DFT results

Crystal & Space group & Case & Method & Remark & Result & measured \\
\hline
Al$_{3}$AsSb$_{2}$ & #9 & - & PET-OMat-S (machine-learned potential) & - & cell volume per atom 27.8 A^3/atom & - \\
TaWSe$_{4}$ & #187 & - & rev-vdW-DF2 & - & a-axis length 3.372 Å; unit-cell edge length c 12.97 Å; density 8.851 g/cm³; mean NN distance 2.568 Å & W0.50Ta0.50Se2 (alloy, CdCl2 type, R-3m): density = 8.999 g/cm³ (powder, X-ray density) \\
ordered Hf$_{0.5}$Zr$_{0.5}$Se$_{2}$ & #119 & uniaxial [001] strain of -1.5% & DFT-PBEsol & - & cell volume per atom 25.0 A^3/atom & - \\
Ge$_{5}$C$_{7}$ & #156 & -2% (0001) biaxial strain & rVV10 & - & strain component in the direction normal to (0001) 0.164 % & - \\
SnBiSbTe$_{4}$ & - & atomically thin sheet & DFT-PBE & - & a-axis length 4.412 Å; mean NN distance 3.106 Å; geometric thickness (center to center of the outermost atoms) 11.23 Å & - \\
MnCoFe$_{6}$ & #166 & - & MACE-MPA-0 (machine-learned potential) & - & lowest ω$_{opt}$(Γ) (< 0 if imaginary) 145.9 cm^-1 & - \\
PdNiSi$_{2}$ & #31 & - & DFT-PBE & - & lowest ω$_{opt}$(Γ) (< 0 if imaginary) 102.6 cm^-1 & - \\
L10 FePd & #123 & - & DFT-PBE & - & cell volume per atom 13.8 A^3/atom & - \\
Cu$_{2}$InAlO$_{4}$ & #149 & - & PBE+D3 & doubtful: it includes the strain energy of another functional's geometry & energy difference ΔE with respect to the P$\bar{3}$m1 ordered configuration -54.99 meV/atom & - \\
InSc3N4 & P4/mmm & on the lattice of YSc3N4 & DFT-PBE & - & VRH shear modulus G 113.2 GPa; E$_{VRH}$ 273.7 GPa; C11 326.6 GPa; C12 34.01 GPa; C13 103.1 GPa & - \\
ordered Ge$_{0.75}$Si$_{0.25}$O$_{2}$ & #12 & uniaxial [100] strain of -2.4% & GW (G0W0@PBE) & - & calculated band-gap energy 4.72 eV & - \\
ordered Ta$_{0.5}$Nb$_{0.5}$Co$_{3}$ & #123 & - & PET-OMat-S (machine-learned potential) & - & formation enthalpy -0.20 eV atom⁻¹ & - \\